DFT results

According to WC, Ba6FeCoC8 (P-1, No. 2) has an electronic density of states near the Fermi level (within about 0.4 eV) of 0.474 states/eV per atom, a spin polarization around the Fermi energy of -27.16 % and a maximum spin magnetic moment on a single atom of 1.599 μ_B. At the r2SCAN meta-GGA level, the neutral antimony vacancy (next to 3 Pt and 1 Sb) in RhPt3Sb8 (R-3, No. 148) (supercell size: 24 atoms) shows a mean outward NN displacement Δr around the defect of 0.074 Å and a largest displacement of a host atom of 0.098 Å. According to r2SCAN+D3(BJ), ordered Mo0.5W0.5ReS2Te2 (Cm, No. 8) has an electronic density of states near the Fermi level (within about 0.4 eV) of 0.213 states/eV per atom and a ΔH_mix relative to MoReS2Te2 (Cm) and WReS2Te2 (Cm) of 0.739 meV/atom. At the DFT (PBEsol) level, the neutral iridium vacancy (site 1 of 3) in Sr2Ir5Ge4 (Fmmm, No. 69) (relative to the pure elements, supercell of 33 atoms) shows a ΔE_f of 1.40 eV. At the r2SCAN+SOC level, a (010)-oriented Ag3Zn3Ga2 surface (C2/m, No. 12) (thickness t = 8.5 Å) (remark: doubtful) shows an electronic density of states near the Fermi level (within about 0.2 eV) of 0.232 states/eV per atom. According to HSE12s, ordered Ba0.5Sr0.5Zn (R3m, No. 160) has an electronic density of states near the Fermi level (within about 0.4 eV) of 0.874 states/eV per atom. At the HSE06 hybrid DFT level, a (100)-oriented V7W2Mo2 surface (C2/m, No. 12) (thickness t = 16.2 Å) shows a calculated electronic band gap of 0.00 eV. According to HSE06 hybrid DFT, a carbon atom occupying a germanium lattice site (next to 2 Si and 2 Sn) in Sn3Ge2Si7 (Pm, No. 6) (1-in-4 replacement) (remark: doubtful: it includes the strain energy of another functional's geometry) has an energy of substitution of 1.84 eV. According to HSE12, Pt substituting for Ni in Ir3Ni (P4/mmm) (1 in 8) has an electronic density of states near the Fermi level (within about 0.4 eV) of 0.598 states/eV per atom. At the vdW-DF2 level, a (100)-oriented YMnSiN surface (P4/nmm, No. 129) (thickness t = 5.4 Å) shows a calculated electronic band gap of 0.00 eV. At the SG4 level, a (100)-oriented Ti5PdSb2 surface (I4/mcm, No. 140) (thickness t = 10.4 Å) shows an electronic density of states near the Fermi level (within about 0.2 eV) of 1.332 states/eV per atom. According to PET-OMat-S (machine-learned potential), the neutral nitrogen vacancy (next to 3 Ti and 3 V) in VTiCN (R3m, No. 160) (relative to the pure elements, supercell of 32 atoms) has a ΔE_f of 1.52 eV. At the r2SCAN+D3(BJ) level, the neutral hydrogen vacancy in HgC4N2H4Br2 (C2/m, No. 12) (supercell size: 26 atoms) shows a net spin magnetic moment per cell of 1 μ_B and a maximum spin magnetic moment on a single atom of 0.315 μ_B. At the DFT (PBEsol) level, neutral interstitial copper in KVS2O8 (C2/m, No. 12) (supercell size: 36 atoms) shows an electronic density of states near the Fermi level (within about 0.4 eV) of 0.256 states/eV per atom, a spin polarization around the Fermi energy of 99.98 %, a net spin magnetic moment per cell of 7 μ_B and a maximum spin magnetic moment on a single atom of 1.891 μ_B. At the r2SCAN meta-GGA level, a (010)-oriented ScIrO4 surface (P21/c, No. 14) (thickness t = 7.6 Å) shows a γ_surf of 1.66 J/m2. According to DFT (PBEsol), a silicon atom occupying an arsenic lattice site in CsZnAs (C2/m, No. 12) (1-in-12 replacement) has an energy of substitution of 1.78 eV.